Calculated properties

[r²SCAN+rVV10] hydroxylated (101) face of α-cristobalite (SiO2) bearing 4.9 Q³ silanols per nm², etch step (*O)2SiF2 + CHF3(g) → (*O)SiF3 + *OCHF2 (CHF3 breaking the Si-O back bond; once the site has reacted with 1 HF), 1.63 nm² surface cell (remark: so low a frequency is only rough): lower limit on the imaginary-mode frequency νi at the saddle point = 161 cm⁻¹